Simulation summary

Task: estimate the r2SCAN+D3(BJ) result for hexagonal Cu-In compound CuIn3 (P6_3/mmc, hexagonal).
Answer: density of states within about 0.2 eV of the Fermi level 0.370 states/eV per atom

Task: estimate the optB88-vdW result for monoclinic Si5C3 (Cm, monoclinic) (sheared by +2.25% between the [001] and [010] axes).
Answer: density of states within about 0.2 eV of the Fermi level 0.100 states/eV per atom, energy relative to the unstrained cell 2.550 meV/atom and shear stress 2.903 GPa

Task: estimate the DFT (r2SCAN) result for CuAuO2 (R-3m) (at 6 GPa).
Answer: density of states within about 0.2 eV of the Fermi level 0.291 states/eV per atom, mean Fermi velocity 3.943 10⁵ m/s, spin polarisation near the Fermi level -4.83 % and largest spin moment on one atom 0.842 μB

Task: estimate the DFT (r2SCAN) result for α-Rh2As.
Answer: density of states within about 0.2 eV of the Fermi level 0.344 states/eV per atom, mean Fermi velocity 8.139 10⁵ m/s, shear modulus (Hill average) 77.34 GPa, Young's modulus (Hill average) 206.7 GPa, elastic constant C11 382.1 GPa and elastic constant C12 124.9 GPa

Q: What does DFT (PBEsol) give for orthorhombic barium strontium chromium oxide BaSrCrO3 (Imm2, orthorhombic) (P = 3 GPa)?
A: The density of states within about 0.2 eV of the Fermi level is 0.301 states/eV per atom, the spin polarisation near the Fermi level is 55.88 % and the largest spin moment on one atom is 2.602 μB.

Q: What does vdW-DF-cx give for trigonal TaSbCl (P3m1, trigonal) (P = 6 GPa)?
A: The density of states within about 0.2 eV of the Fermi level is 0.425 states/eV per atom and the mean Fermi velocity is 5.543 10⁵ m/s.

Task: estimate the DFT (PBEsol) result for tetragonal tungsten titanium oxide WTiO4 (I-4m2, tetragonal) (P = 5 GPa).
Answer: density of states within about 0.2 eV of the Fermi level 0.278 states/eV per atom

Task: estimate the DFT (PBE) result for A15 SnZr3 (Pm-3n, cubic).
Answer: density of states within about 0.2 eV of the Fermi level 1.382 states/eV per atom

Q: What does DFT (PBEsol) give for tetragonal Ce-Rh-Cd-In compound CeRhCd2In3 (P-4m2, tetragonal) (remark: doubtful)?
A: The density of states within about 0.2 eV of the Fermi level is 1.262 states/eV per atom and the spin polarisation near the Fermi level is 54.75 %.

Task: estimate the DFT (PBEsol) result for tetragonal Mn-Ru-Sn compound Mn3Ru3Sn2 (P4mm, tetragonal).
Answer: density of states within about 0.2 eV of the Fermi level 1.022 states/eV per atom, spin polarisation near the Fermi level 13.02 % and largest spin moment on one atom 2.811 μB

Q: What does DFT-LDA give for Ti3NiSi4 (Pm)?
A: The density of states within about 0.2 eV of the Fermi level is 0.492 states/eV per atom.

Task: estimate the WC result for tetragonal Ca-Hf-Li-Sn compound CaHfLi2Sn4 (P4/mmm, tetragonal) (remark: doubtful).
Answer: density of states within about 0.2 eV of the Fermi level 0.389 states/eV per atom

In the lab, MnFeAs (P4/nmm) shows an ordered moment of 3.6 μB (for Mn, neutron diffraction).
Q: What does LAK give for hexagonal manganese iron arsenide MnFeAs (P-62m, hexagonal)?
A: The density of states within about 0.2 eV of the Fermi level is 0.410 states/eV per atom, the spin polarisation near the Fermi level is 24.56 % and the largest spin moment on one atom is 3.447 μB.

Q: What does LDA (VWN) give for hcp Cd (P6_3/mmc, hexagonal)?
A: The density of states within about 0.2 eV of the Fermi level is 0.230 states/eV per atom and the mean Fermi velocity is 13.34 10⁵ m/s.

Q: What does DFT (PBEsol) give for TiCoNi2Al2 (Amm2) (-0.8% uniaxial strain along [010])?
A: The density of states within about 0.2 eV of the Fermi level is 0.605 states/eV per atom, the energy relative to the unstrained cell is 0.462 meV/atom and the uniaxial stress, positive in tension is -1.486 GPa.

Task: estimate the DFT-LDA result for orthorhombic ordered Hf0.75Zr0.25 (Pmm2, orthorhombic) (P = 2 GPa).
Answer: density of states within about 0.2 eV of the Fermi level 0.824 states/eV per atom and mean Fermi velocity 3.205 10⁵ m/s

Task: estimate the PBEsol+SOC result for orthorhombic Ti-Nb-Al compound TiNbAl4 (Amm2, orthorhombic).
Answer: density of states within about 0.2 eV of the Fermi level 0.635 states/eV per atom

Task: estimate the DFT (PBEsol) result for monoclinic tantalum niobium tungsten carbide TaNbW2C4 (P2/m, monoclinic) (biaxially strained by +1% in the (100) plane).
Answer: density of states within about 0.2 eV of the Fermi level 0.413 states/eV per atom

Task: estimate the DFT (r2SCAN) result for hexagonal zirconium niobium carbide ZrNbC2 (P-6m2, hexagonal).
Answer: density of states within about 0.2 eV of the Fermi level 0.590 states/eV per atom and mean Fermi velocity 3.230 10⁵ m/s

Q: What does DFT (PBEsol) give for hexagonal WSiC2 (P6_3mc, hexagonal)?
A: The density of states within about 0.2 eV of the Fermi level is 0.364 states/eV per atom.

Q: What does PBE+D3(BJ) give for trigonal ordered NbS0.5Se1.5 (P3m1, trigonal)?
A: The density of states within about 0.2 eV of the Fermi level is 0.913 states/eV per atom.

Q: What does r2SCAN+rVV10 give for Sb2GaP3 (P-6m2)?
A: The density of states within about 0.2 eV of the Fermi level is 0.317 states/eV per atom.

Q: What does DFT (PBEsol) give for Fe7Co (Immm)?
A: The density of states within about 0.2 eV of the Fermi level is 0.842 states/eV per atom, the spin polarisation near the Fermi level is 34.45 % and the largest spin moment on one atom is 2.502 μB.

Task: estimate the LDA (VWN) result for monoclinic W3GeSi5 (Cm, monoclinic).
Answer: density of states within about 0.2 eV of the Fermi level 0.104 states/eV per atom

Task: estimate the DFT (PBE) result for a sheet of VSTe (remark: doubtful).
Answer: density of states within about 0.2 eV of the Fermi level 0.620 states/eV per atom and spin polarisation near the Fermi level 72.40 %

Q: What does DFT (PBE) give for rhombohedral Pt-Ru compound PtRu3 (R-3m, rhombohedral)?
A: The density of states within about 0.2 eV of the Fermi level is 1.005 states/eV per atom and the mean Fermi velocity is 5.157 10⁵ m/s.

Q: What does DFT (PBEsol) give for orthorhombic Lu-Y-Ni-In compound LuYNi2In (Amm2, orthorhombic) (biaxially strained by +3% in the (100) plane)?
A: The density of states within about 0.2 eV of the Fermi level is 0.551 states/eV per atom, the energy relative to the unstrained cell is 14.94 meV/atom and the mean in-plane stress, positive in tension is 3.999 GPa.

Q: What does DFT (PBE) give for trigonal Ge2SiC (P3m1, trigonal) (P = 16 GPa) (remark: doubtful)?
A: The density of states within about 0.2 eV of the Fermi level is 0.263 states/eV per atom.

Task: estimate the AM05 result for orthorhombic CdPbSSe (Pmm2, orthorhombic).
Answer: density of states within about 0.2 eV of the Fermi level 0.041 states/eV per atom

Q: What does DFT-LDA give for cubic Mn-Rh-Ni-Sn compound MnRhNiSn (F-43m, cubic)?
A: The density of states within about 0.2 eV of the Fermi level is 0.769 states/eV per atom, the mean Fermi velocity is 3.845 10⁵ m/s, the spin polarisation near the Fermi level is -31.14 % and the largest spin moment on one atom is 3.439 μB.

Experimentally, Ni2MnGa (Fm-3m) has an ordered moment of 2.74 μB (L2_1, for Mn, extrapolated to 0 K, polarised neutron scattering).
Q: What does WC give for Ni2MnGa (Fm-3m)?
A: The density of states within about 0.2 eV of the Fermi level is 0.696 states/eV per atom, the mean Fermi velocity is 4.161 10⁵ m/s, the spin polarisation near the Fermi level is -32.52 % and the largest spin moment on one atom is 3.334 μB.

Q: What does DFT-LDA give for monoclinic GeSi3C3Sn (Pm, monoclinic) (biaxially strained by -0.8% in the (010) plane)?
A: The density of states within about 0.2 eV of the Fermi level is 0.088 states/eV per atom, the energy relative to the unstrained cell is 1.742 meV/atom and the mean in-plane stress, positive in tension is -2.591 GPa.